According to r2SCAN+rVV10, the etch step *Hf + *OH + HI(g) → *Hf-I + H2O(g) (HI turning OH into H2O) on amorphous HfO2 with 6.7 OH per nm² (1.19 nm² cell) (remark: not checked against measurements; no saddle was found; one patch of a glass that a learned potential made) has a transition-state energy relative to the initial state of the path of 0.00 eV and a maximum energy climb along the path through desorption, from any state to a later one of 0.85 eV.
According to ωB97M-V//PBE0-D3(BJ), the gas-phase reaction Zr(NMe2)3(NiPr2) → ZrH(NMe2)3 + iPrN=CMe2 (remark: not checked against measurements; the saddle lies below the separated products) has a single-step enthalpy barrier at 298 K of 148.2 kJ mol⁻¹, a Gibbs free energy of activation at 298 K and 1 bar (one step) of 153 kJ mol⁻¹, a Gibbs free energy of activation at 500 K and 1 bar (one step) of 155 kJ mol⁻¹ and a Gibbs free energy of activation at 700 K and 1 bar (one step) of 156 kJ mol⁻¹.
According to r2SCAN+rVV10, single Cs atom on freestanding pristine monolayer TiS2 in the 1T phase (remark: not checked against measurements) has a permeation barrier across the sheet, referenced to the landing site of 8.10 eV.
According to rev-vdW-DF2, Ir(acac)3(ads) on Ir(111) (acac: acetylacetonate) (remark: this method missed its lab check on binding energies) has a ΔG_ads (harmonic approximation, 200 °C, 10 Pa) of -0.45 eV, a ΔG_ads (harmonic approximation, 300 °C, 10 Pa) of -0.06 eV and a ΔG_ads (harmonic approximation, 400 °C, 10 Pa) of 0.32 eV.
At the r²SCAN level, an In atom (with a share of the trapped electrons; neighbours O at 2.09, 2.13 and 2.36 Å; nearest metal In at 2.74 Å; 2.5 Å from the defect) at an O vacancy holding one H (charge -1; as H on metal; the missing O was bonded to 2 In and 2 Zn; nearest metals Zn at 1.9 Å, In at 2.0 Å, In at 2.5 Å, Zn at 2.8 Å and In at 3.5 Å) in a-InGaZnO4 (cooling rate 270 K/ps) (remark: not checked against measurements; a learned potential made the glass; metals trap two of the electrons, and in HSE06 such forms are almost never as stable as charge +1; includes a lasting rearrangement of the glass; without the cell's charged background, about 0.2 eV higher per unit of positive charge; with the core hole its sign may differ) shows an initial-state In 1s core-level binding energy shift relative to the In average in the defect-free film of 0.40 eV and an In 1s BE shift (initial state only, same atom, defective minus pristine) of -0.08 eV.
According to r²SCAN, Ru (Fm-3m) (tensile axis ∥ [100], all other σij = 0) (remark: past the first instability in r2SCAN) has an elastic strain energy per atom under a tensile strain of 7.5% of 75.5 meV per atom, an elastic strain energy per atom under a tensile strain of 10% of 131.7 meV per atom, an elastic strain energy per atom under a tensile strain of 12.5% of 200.5 meV per atom, an elastic strain energy per atom under a tensile strain of 15% of 279.8 meV per atom, an elastic strain energy per atom under a tensile strain of 17.5% of 366.8 meV per atom and an elastic strain energy per atom under a tensile strain of 20% of 458.6 meV per atom.
At the r²SCAN level, 30° Shockley partial dislocation with an Li interstitial in Ge (Fd-3m) (Burgers vector 1/6⟨112⟩, line along ⟨110⟩, glide plane (111), core structure: glide set, with its core atoms paired along the line, one defect per 16.1 Å of line) (remark: this method missed its lab check in Si) shows a binding energy to the dislocation (positive = attractive) at a Fermi level 0.09 eV above the VBM of 0.37 eV and a binding energy to the dislocation (positive = attractive) at a Fermi level 0.23 eV above the VBM of 0.37 eV.
At the HSE06 level, a vacancy of Se in free-standing monolayer 1T-SnSe2 (remark: depends on the cell's size; such values missed their lab check) shows a (0/2−) CTL above the VBM of 2.00 eV, a (0/2−) CTL below the CBM of -0.48 eV and an ε(0/-2) vs. vacuum of -4.58 eV.